According to DFT (r2SCAN), magnesium zinc silicide (Mg2ZnSi2) [No. 2] has a R at λ = 450 nm of 64 %, a R at λ = 550 nm of 56 %, a R at λ = 633 nm of 53 % and a R at λ = 650 nm of 52 %.